DFT results

| crystal | symmetry | method | result |
|---|---|---|---|
| Ba2RuTaO6 | No. 123 | SCAN | magnetic moment per atom 0.0 μ_B/atom |
| CaZnO2 | No. 141 | DFT (LDA) | conduction-band effective mass 0.34 m_e |
| Bi2NiAlO6 | No. 146 | DFT (LDA) | density of electronic states g(E) within roughly 0.2 eV on either side of the Fermi level 0.327 states/eV per atom; spin polarization P close to the Fermi level 99.17 %; largest local magnetic moment (spin contribution) 0.740 μ_B |
| Zn8S5Se3 | No. 156 | DFT (r2SCAN) | harmonic average of the effective mass of holes over crystal directions 0.455 m_e |